* RbYS2 (space group #166): DFT (r2SCAN) bulk modulus K 46 GPa
* Cu2GeSe2S (space group Cc): r2SCAN+rVV10 bulk modulus K 75 GPa
* LaNiGe2 (space group Cmcm): r2SCAN+rVV10 bulk modulus K 105 GPa
* CrCo6Ga5 (space group #65): DFT (r2SCAN) bulk modulus K 183 GPa
* Sc3AsTe3 (space group #11): r2SCAN+rVV10 bulk modulus K 51 GPa
* Ag9Ge2O8(NO3) (space group #1): DFT (r2SCAN) bulk modulus K 72 GPa
* CuZr7O16 (space group #1): DFT (r2SCAN) bulk modulus K 177 GPa
* NaLaPb2 (space group #123): DFT (r2SCAN) bulk modulus K 42 GPa
* Fe7Pt6 (space group #166): DFT (r2SCAN) bulk modulus K 211 GPa
* Sc5As4Te (space group #71): r2SCAN+rVV10 bulk modulus K 89 GPa
* monoclinic thulium carbodiimide: DFT (r2SCAN) bulk modulus K 119 GPa
* ZrNb2Te6 (space group #12): r2SCAN+D4 bulk modulus K 29 GPa